Relaxed structures from a DFT study of the ligand transfer F* + AlCl(CH3)2 → Cl* + AlF(CH3)2, which hands Cl to the added Al atom (originally bonded to 5 F) on α-AlF3(01-12) with one added AlF3 unit

They can include metastable forms and reference structures, such as a clean host or a free molecule. Learned potentials proposed many of the starting structures, and made any amorphous part.

A slab (Al50C2ClF147H6), relaxed in r2SCAN+rVV10 with the first 56 atoms held:
206
Lattice="13.872 0 0 0.5614 13.8607 0 0 0 30" pbc="T T F"
F 6.68 0.451 6
F 13.616 0.451 6.001
F 3.353 3.916 6
F 10.285 3.914 6.001
F 6.958 7.379 6.001
F 13.898 7.383 6
F 3.633 10.847 6
F 10.57 10.849 6
F 1.965 0.369 7.363
F 8.901 0.369 7.363
F 3.991 1.794 7.396
F 10.927 1.794 7.397
F 5.574 3.834 7.363
F 12.509 3.834 7.362
F 0.663 5.26 7.395
F 7.6 5.259 7.396
F 2.246 7.3 7.363
F 9.181 7.299 7.362
F 4.272 8.725 7.396
F 11.207 8.725 7.395
F 5.854 10.765 7.363
F 12.791 10.765 7.363
F 0.944 12.19 7.396
F 7.88 12.19 7.396
Al 0.153 0.141 7.579
Al 7.089 0.141 7.579
Al 3.762 3.606 7.579
Al 10.697 3.606 7.58
Al 0.434 7.072 7.579
Al 7.37 7.071 7.579
Al 4.042 10.536 7.579
Al 10.978 10.537 7.579
Al 3.605 0.18 7.966
Al 10.541 0.18 7.967
Al 0.277 3.646 7.966
Al 7.214 3.645 7.967
Al 3.886 7.111 7.966
Al 10.822 7.111 7.965
Al 0.559 10.576 7.966
Al 7.494 10.576 7.966
F 6.93 1.913 8.076
F 13.866 1.913 8.076
F 2.002 3.298 8.083
F 8.938 3.297 8.086
F 3.603 5.378 8.076
F 10.539 5.378 8.075
F 5.611 6.763 8.085
F 12.546 6.763 8.082
F 7.211 8.843 8.075
F 14.147 8.843 8.077
F 2.283 10.227 8.084
F 9.219 10.228 8.083
F 3.883 12.308 8.076
F 10.819 12.308 8.077
F 5.891 13.693 8.084
F 12.827 13.693 8.084
F 4.103 3.343 9.441
F 0.81 6.843 9.409
F 7.742 6.811 9.427
F 4.417 10.253 9.419
F 11.349 10.271 9.429
F 8.044 13.732 9.423
F 11.017 3.372 9.474
F 1.082 13.768 9.454
F 3.293 0.619 9.602
F 10.245 0.607 9.62
F 13.858 4.032 9.6
F 6.971 4.076 9.622
F 3.56 7.533 9.612
F 10.506 7.519 9.621
F 7.18 10.999 9.617
F 14.117 10.954 9.625
F 4.565 12.387 10.83
F 5.479 0.594 10.853
F 12.408 0.602 10.935
F 7.649 2.009 10.895
F 4.267 5.47 10.876
F 5.72 7.528 10.865
F 12.651 7.582 10.896
F 7.868 8.95 10.893
F 2.404 10.969 10.889
F 9.339 11.003 10.895
F 11.5 12.409 10.881
F 0.697 2.009 11.037
F 2.132 4.056 10.991
F 11.199 5.485 10.962
F 0.944 8.934 10.964
Al 7.227 0.278 11.139
F 9.08 4.084 11.062
Al 0.529 7.208 11.133
Al 7.466 7.205 11.144
Al 4.155 10.657 11.133
Al 11.092 10.675 11.147
Al 0.289 0.252 11.211
Al 3.898 3.725 11.192
Al 3.761 0.258 11.301
Al 10.69 0.279 11.348
Al 10.826 3.739 11.255
Al 0.386 3.767 11.315
Al 4.006 7.192 11.341
Al 7.348 3.741 11.373
F 13.951 5.534 11.45
Al 10.939 7.22 11.366
Al 0.689 10.662 11.377
Al 7.624 10.677 11.355
F 5.62 3.355 11.523
F 12.538 3.355 11.534
F 3.505 2.005 11.634
F 7.069 5.51 11.618
F 2.249 6.862 11.596
F 9.18 6.9 11.62
F 3.766 8.962 11.614
F 10.676 8.988 11.619
F 12.802 10.34 11.634
F 5.87 10.353 11.62
F 7.381 12.442 11.62
F 14.307 12.4 11.586
F 2.587 13.761 11.588
F 9.499 13.796 11.621
F 10.415 2.021 11.662
F 6.926 0.738 12.894
F 3.811 4.178 12.929
F 14.094 7.504 12.924
F 7.135 7.677 12.882
F 3.845 11.135 12.877
F 10.792 11.161 12.894
F 13.885 0.508 12.966
F 0.544 3.856 13.048
F 10.756 4.135 13.048
F 4.8 13.748 12.986
F 7.591 3.466 13.105
F 4.402 6.931 13.055
F 11.312 6.977 13.087
F 1.071 10.425 13.115
F 8 10.404 13.085
F 11.622 13.819 13.077
F 2.206 0.641 14.215
F 4.358 2.042 14.296
F 2.345 7.53 14.332
F 11.228 2.087 14.43
F 7.819 5.619 14.437
F 9.272 7.607 14.413
F 4.511 9.052 14.398
F 11.462 9.091 14.41
F 5.98 11.022 14.45
F 8.143 12.539 14.409
Al 7.31 0.41 14.545
F 9.074 0.612 14.541
F 2.25 3.35 14.514
Al 7.533 7.348 14.532
Al 4.241 10.784 14.522
Al 11.194 10.818 14.54
F 12.938 11.046 14.47
Al 0.62 7.322 14.597
F 1.281 12.517 14.583
Al 3.92 0.347 14.714
Al 0.461 0.409 14.716
F 13.906 2.133 14.684
Al 3.977 3.785 14.692
F 5.709 4.084 14.65
Al 10.878 0.376 14.849
Al 0.559 3.809 14.847
Al 10.936 3.845 14.843
F 9.209 3.484 14.942
F 12.71 4.228 14.891
Al 4.098 7.282 14.876
Al 11.028 7.343 14.912
Al 7.756 10.786 14.919
Al 7.468 3.862 14.954
F 0.939 5.593 14.961
Al 0.832 10.788 14.976
F 5.666 0.051 15.124
F 3.726 5.509 15.075
F 10.667 5.586 15.134
F 5.903 7.018 15.111
F 12.839 7.036 15.116
F 9.561 10.507 15.108
F 4.12 12.469 15.112
F 12.621 0.065 15.172
F 7.157 2.023 15.196
F 0.522 8.974 15.153
F 7.415 8.998 15.153
F 2.64 10.469 15.151
F 11.074 12.473 15.182
F 1.094 0.835 16.386
F 3.506 0.864 16.365
F 3.619 3.283 16.419
F 3.752 7.718 16.446
F 10.591 0.808 16.541
F 10.761 7.811 16.49
F 7.485 11.24 16.498
F 1.042 3.395 16.554
F 11.067 3.417 16.589
F 7.364 4.269 16.567
F 0.51 11.11 16.575
Al 2.311 2.11 16.991
Al 10.773 2.116 17.825
H 8.236 2.539 17.911
H 13.212 1.358 18.021
C 9.027 2.295 18.623
C 12.469 1.794 18.693
H 8.745 1.371 19.138
Cl 2.384 2.035 19.056
H 12.91 2.706 19.105
H 9.008 3.088 19.377
H 12.367 1.095 19.528

A slab (Al50C2ClF147H6), relaxed in r2SCAN+rVV10 with the first 56 atoms held:
206
Lattice="13.872 0 0 0.5614 13.8607 0 0 0 30" pbc="T T F"
F 6.68 0.451 6
F 13.616 0.451 6.001
F 3.353 3.916 6
F 10.285 3.914 6.001
F 6.958 7.379 6.001
F 13.898 7.383 6
F 3.633 10.847 6
F 10.57 10.849 6
F 1.965 0.369 7.363
F 8.901 0.369 7.363
F 3.991 1.794 7.396
F 10.927 1.794 7.397
F 5.574 3.834 7.363
F 12.509 3.834 7.362
F 0.663 5.26 7.395
F 7.6 5.259 7.396
F 2.246 7.3 7.363
F 9.181 7.299 7.362
F 4.272 8.725 7.396
F 11.207 8.725 7.395
F 5.854 10.765 7.363
F 12.791 10.765 7.363
F 0.944 12.19 7.396
F 7.88 12.19 7.396
Al 0.153 0.141 7.579
Al 7.089 0.141 7.579
Al 3.762 3.606 7.579
Al 10.697 3.606 7.58
Al 0.434 7.072 7.579
Al 7.37 7.071 7.579
Al 4.042 10.536 7.579
Al 10.978 10.537 7.579
Al 3.605 0.18 7.966
Al 10.541 0.18 7.967
Al 0.277 3.646 7.966
Al 7.214 3.645 7.967
Al 3.886 7.111 7.966
Al 10.822 7.111 7.965
Al 0.559 10.576 7.966
Al 7.494 10.576 7.966
F 6.93 1.913 8.076
F 13.866 1.913 8.076
F 2.002 3.298 8.083
F 8.938 3.297 8.086
F 3.603 5.378 8.076
F 10.539 5.378 8.075
F 5.611 6.763 8.085
F 12.546 6.763 8.082
F 7.211 8.843 8.075
F 14.147 8.843 8.077
F 2.283 10.227 8.084
F 9.219 10.228 8.083
F 3.883 12.308 8.076
F 10.819 12.308 8.077
F 5.891 13.693 8.084
F 12.827 13.693 8.084
F 0.809 6.839 9.408
F 7.737 6.807 9.424
F 4.418 10.249 9.419
F 11.35 10.269 9.427
F 8.045 13.734 9.426
F 4.039 3.354 9.45
F 10.971 3.374 9.473
F 1.09 13.774 9.459
F 3.307 0.618 9.609
F 10.265 0.594 9.633
F 13.96 4.036 9.612
F 7.041 4.1 9.615
F 3.555 7.523 9.614
F 10.491 7.519 9.614
F 7.179 10.993 9.619
F 14.118 10.951 9.625
F 4.575 12.381 10.836
F 5.49 0.584 10.863
F 7.677 2.005 10.915
F 4.25 5.458 10.902
F 11.182 5.474 10.94
F 5.708 7.516 10.863
F 12.643 7.571 10.883
F 7.856 8.936 10.9
F 2.406 10.959 10.887
F 9.336 10.989 10.89
F 11.506 12.4 10.896
F 12.423 0.592 10.95
F 0.939 8.924 10.959
Al 7.239 0.267 11.148
F 0.736 2.005 11.077
Al 0.519 7.201 11.131
Al 7.454 7.195 11.138
Al 4.155 10.652 11.133
Al 11.093 10.667 11.146
Al 0.301 0.244 11.223
Al 3.907 3.711 11.222
F 2.146 4.061 11.188
F 9.08 4.071 11.226
Al 3.771 0.25 11.311
Al 10.845 3.723 11.263
Al 3.994 7.187 11.344
Al 10.929 7.211 11.349
Al 10.707 0.269 11.385
F 5.619 3.295 11.37
F 12.552 3.297 11.411
Al 7.331 3.732 11.356
Al 0.384 3.756 11.354
F 13.942 5.527 11.45
Al 0.689 10.652 11.377
Al 7.624 10.667 11.357
F 7.048 5.499 11.61
F 2.239 6.86 11.599
F 9.167 6.886 11.612
F 3.764 8.955 11.616
F 10.67 8.975 11.605
F 5.869 10.343 11.62
F 12.803 10.325 11.631
F 7.386 12.431 11.626
F 14.318 12.389 11.589
F 2.602 13.745 11.593
F 9.505 13.784 11.625
F 3.513 1.994 11.665
F 10.422 2.016 11.678
F 6.921 0.727 12.903
F 14.079 7.492 12.925
F 7.108 7.632 12.885
F 3.844 11.13 12.877
F 10.784 11.129 12.886
F 0.04 0.489 12.975
F 4.054 4.14 12.99
F 10.982 4.128 13.043
F 4.809 13.748 13.003
F 7.298 3.486 13.117
F 0.349 3.883 13.109
F 4.386 6.921 13.06
F 11.306 6.968 13.061
F 1.079 10.396 13.111
F 7.993 10.372 13.083
F 11.638 13.831 13.106
F 2.223 0.639 14.254
F 2.323 7.492 14.333
F 4.372 2.039 14.351
F 2.247 3.458 14.437
F 9.239 7.563 14.361
F 4.499 9.035 14.387
F 11.446 9.062 14.399
F 5.98 10.992 14.445
F 8.141 12.5 14.401
Al 7.341 0.37 14.544
F 9.072 0.589 14.469
F 11.265 2.084 14.503
Al 7.507 7.34 14.536
Al 4.239 10.769 14.521
Al 11.191 10.793 14.534
F 12.944 10.998 14.461
F 9.192 3.464 14.559
F 7.755 5.583 14.569
Al 0.593 7.304 14.602
F 1.311 12.485 14.565
Al 3.935 0.328 14.738
Al 0.461 0.37 14.73
F 0.086 2.103 14.694
Al 3.986 3.772 14.755
Al 10.928 3.808 14.843
Al 0.538 3.791 14.893
Al 7.494 3.786 14.901
Al 4.072 7.282 14.875
Al 11.003 7.322 14.874
Al 7.759 10.764 14.921
Al 10.878 0.359 14.953
F 0.894 5.584 15.007
Al 0.832 10.768 14.97
F 5.689 0.045 15.136
F 5.738 4.041 15.074
F 3.741 5.502 15.094
F 10.635 5.568 15.058
F 5.878 7.019 15.124
F 12.804 7.02 15.106
F 9.551 10.46 15.099
F 4.136 12.45 15.122
F 12.647 0.016 15.168
F 7.201 1.997 15.218
F 12.684 4.145 15.166
F 0.518 8.949 15.163
F 7.41 8.974 15.166
F 2.644 10.443 15.151
F 11.068 12.418 15.155
F 1.085 0.775 16.419
F 3.517 0.819 16.401
F 3.555 3.237 16.44
F 3.731 7.719 16.447
F 10.535 0.704 16.547
F 10.69 7.768 16.452
F 7.471 11.213 16.497
F 1.067 3.338 16.566
F 10.573 3.562 16.589
F 7.888 4.065 16.599
F 0.525 11.094 16.57
Al 2.285 2.027 17.028
Al 9.247 3.738 17.832
H 8.446 1.305 17.877
H 9.811 6.244 18.05
C 8.736 2.05 18.62
C 9.555 5.423 18.724
Cl 2.355 1.976 19.093
H 9.545 1.597 19.197
H 7.891 2.19 19.303
H 8.677 5.731 19.3
H 10.377 5.343 19.443

A slab (Al49ClF146), relaxed in r2SCAN+rVV10 with the first 56 atoms held:
196
Lattice="13.872 0 0 0.5614 13.8607 0 0 0 30" pbc="T T F"
F 6.68 0.451 6
F 13.616 0.451 6.001
F 3.353 3.916 6
F 10.285 3.914 6.001
F 6.958 7.379 6.001
F 13.898 7.383 6
F 3.633 10.847 6
F 10.57 10.849 6
F 1.965 0.369 7.363
F 8.901 0.369 7.363
F 3.991 1.794 7.396
F 10.927 1.794 7.397
F 5.574 3.834 7.363
F 12.509 3.834 7.362
F 0.663 5.26 7.395
F 7.6 5.259 7.396
F 2.246 7.3 7.363
F 9.181 7.299 7.362
F 4.272 8.725 7.396
F 11.207 8.725 7.395
F 5.854 10.765 7.363
F 12.791 10.765 7.363
F 0.944 12.19 7.396
F 7.88 12.19 7.396
Al 0.153 0.141 7.579
Al 7.089 0.141 7.579
Al 3.762 3.606 7.579
Al 10.697 3.606 7.58
Al 0.434 7.072 7.579
Al 7.37 7.071 7.579
Al 4.042 10.536 7.579
Al 10.978 10.537 7.579
Al 3.605 0.18 7.966
Al 10.541 0.18 7.967
Al 0.277 3.646 7.966
Al 7.214 3.645 7.967
Al 3.886 7.111 7.966
Al 10.822 7.111 7.965
Al 0.559 10.576 7.966
Al 7.494 10.576 7.966
F 6.93 1.913 8.076
F 13.866 1.913 8.076
F 2.002 3.298 8.083
F 8.938 3.297 8.086
F 3.603 5.378 8.076
F 10.539 5.378 8.075
F 5.611 6.763 8.085
F 12.546 6.763 8.082
F 7.211 8.843 8.075
F 14.147 8.843 8.077
F 2.283 10.227 8.084
F 9.219 10.228 8.083
F 3.883 12.308 8.076
F 10.819 12.308 8.077
F 5.891 13.693 8.084
F 12.827 13.693 8.084
F 11.035 3.353 9.427
F 0.812 6.845 9.406
F 7.741 6.805 9.428
F 4.417 10.25 9.419
F 11.349 10.276 9.431
F 8.043 13.734 9.424
F 4.089 3.346 9.457
F 1.082 13.783 9.461
F 3.294 0.619 9.603
F 10.252 0.602 9.625
F 13.889 4.015 9.612
F 6.956 4.062 9.626
F 3.562 7.528 9.613
F 10.498 7.537 9.612
F 7.182 10.992 9.619
F 14.119 10.951 9.625
F 5.478 0.589 10.848
F 4.564 12.383 10.831
F 12.409 0.613 10.941
F 7.655 2.008 10.912
F 4.264 5.462 10.88
F 11.199 5.492 10.896
F 5.721 7.515 10.871
F 12.653 7.589 10.887
F 7.867 8.941 10.902
F 2.404 10.966 10.891
F 9.338 10.999 10.894
F 11.503 12.414 10.894
F 9.075 4.09 10.99
F 0.947 8.934 10.967
Al 7.226 0.273 11.144
F 0.689 2.021 11.095
F 2.124 4.052 11.087
Al 0.531 7.212 11.13
Al 7.467 7.197 11.146
Al 4.155 10.653 11.134
Al 0.286 0.252 11.223
Al 3.907 3.72 11.213
Al 10.813 3.742 11.159
Al 11.093 10.679 11.151
Al 3.762 0.253 11.303
Al 4.006 7.186 11.344
Al 10.94 7.227 11.346
Al 10.692 0.284 11.37
Al 7.359 3.734 11.387
Al 0.371 3.774 11.351
F 13.94 5.54 11.432
Al 0.689 10.662 11.38
Al 7.625 10.672 11.359
F 12.509 3.367 11.505
F 3.515 2.001 11.642
F 10.404 2.045 11.633
F 5.637 3.347 11.553
F 7.079 5.498 11.627
F 2.246 6.859 11.594
F 9.186 6.888 11.611
F 3.768 8.955 11.613
F 10.676 8.987 11.617
F 5.871 10.347 11.618
F 12.803 10.336 11.633
F 7.381 12.436 11.621
F 14.305 12.398 11.581
F 2.588 13.764 11.587
F 9.497 13.798 11.621
F 6.898 0.732 12.891
F 3.854 4.183 12.944
F 10.7 4.203 12.943
F 14.093 7.488 12.927
F 7.137 7.648 12.887
F 3.845 11.126 12.877
F 10.791 11.154 12.893
F 13.89 0.488 12.975
F 4.792 13.742 12.989
F 11.074 0.006 13.09
F 7.686 3.485 13.133
F 0.37 3.928 13.112
F 4.393 6.919 13.058
F 11.319 6.965 13.065
F 1.067 10.42 13.117
F 8.001 10.396 13.087
F 2.2 0.63 14.238
F 4.325 2.035 14.302
F 2.333 7.479 14.344
F 9.063 0.622 14.413
F 11.241 2.164 14.393
F 9.274 7.589 14.371
F 4.502 9.034 14.389
F 11.449 9.094 14.407
F 5.98 10.997 14.443
F 8.134 12.528 14.426
Al 7.325 0.404 14.537
F 2.221 3.425 14.472
F 7.839 5.601 14.502
Al 7.535 7.333 14.541
Al 4.241 10.769 14.523
Al 11.188 10.833 14.546
F 12.937 11.03 14.485
Al 10.924 3.879 14.633
Al 0.608 7.313 14.606
F 1.28 12.502 14.593
Al 3.917 0.333 14.723
Al 0.445 0.391 14.731
F 13.928 2.126 14.673
Al 3.975 3.777 14.703
F 5.726 4.046 14.668
Al 10.849 0.411 14.918
Al 0.534 3.797 14.902
Al 4.098 7.271 14.882
Al 11.019 7.362 14.888
Al 7.755 10.776 14.928
Al 7.488 3.84 15.014
F 0.868 5.583 15.024
Al 0.83 10.78 14.984
F 5.67 0.068 15.121
F 9.296 3.517 15.112
F 12.625 4.122 15.145
F 3.746 5.497 15.1
F 10.694 5.567 15.092
F 5.902 7.005 15.109
F 12.814 7.042 15.102
F 2.64 10.453 15.147
F 9.555 10.495 15.112
F 4.13 12.453 15.113
F 12.615 0.074 15.16
F 7.198 2.02 15.197
F 0.524 8.961 15.154
F 7.426 8.978 15.156
F 11.058 12.472 15.161
F 1.075 0.816 16.404
F 3.503 0.829 16.382
F 3.585 3.248 16.409
F 3.751 7.723 16.446
F 10.517 0.889 16.479
F 10.717 7.767 16.473
F 7.457 11.21 16.505
F 1.047 3.362 16.574
F 7.354 4.23 16.623
F 0.525 11.085 16.588
Al 2.302 2.06 17.014
Cl 2.353 2.003 19.077
